Computed values

Compound & Symmetry & Method & Near-Fermi-level density of states (DOS, window half-width ≈ 0.2 eV) [states/eV per atom] \\
\hline
tetragonal Hf$_3$Mn$_2$Ag & P4/mmm, tetragonal & vdW-DF2 & 0.694 \\
trigonal W$_2$VCo$_2$Si$_4$ & P3m1, trigonal & PBEsol & 0.317 \\